Computed values

When gaseous WCp (name: (cyclopentadienyl)tungsten) is calculated with PBE0-D3(BJ)//ωB97X-D3(BJ) (remark: a ground state's spin is unsure; a structure keeps a stray imaginary mode), the spin-state splitting E_sextet − E_quartet (no ZPE) is 0.11 eV.
When gaseous W(NH2) (name: amidotungsten) is calculated with ωB97M-V//ωB97X-D3(BJ) (remark: a ground state's spin is unsure), the spin-state splitting E_sextet − E_quartet (no ZPE) is 0.30 eV.